First-principles data

AlInO$_3$ [R$\bar{3}$c, no. 167] by PBEsol → G$_{VRH}$ 76.41 GPa, VRH Young's modulus 203.0 GPa, elastic stiffness c11 328.9 GPa, elastic stiffness c12 228.9 GPa, elastic stiffness c13 95.48 GPa
SiTa [P6$_3$/mmc, no. 194] by PBEsol → cell volume per atom 15.6 Å³/atom
VLiK$_2$S$_4$ [Fddd, no. 70] by PET-MAD-S 1.6 (machine-learned potential) → cell volume per atom 25.7 Å³/atom
wurtzite silicon carbide, wurtzite starting geometry by rSCAN (remark: doubtful: it includes the strain energy of another functional's geometry) → ΔE (vs. C2 phase) -814.8 meV/atom
NbSnSe4, sheet by PBE → average nearest-neighbour interatomic distance 2.637 Å, thickness between the outermost atoms 3.147 Å, length of lattice vector a 3.668 Å, cell parameter along the b axis 6.784 Å, average distance from the Se site to its 3 nearest neighbors 2.695 Å
ordered Ge$_{0.75}$Sn$_{0.25}$Se$_{0.875}$Te$_{0.125}$ [Pm, no. 6] by r²SCAN → cell volume per atom 25.4 Å³/atom
PbSnBa$_2$O$_6$ [Fm$\bar{3}$m, no. 225], biaxially strained by +2% in the (001) plane by HSE06 → calculated bandgap 0.00 eV
Sr2FeAlO5 [Ima2] by PBE+U → cell volume per atom 13.5 Å³/atom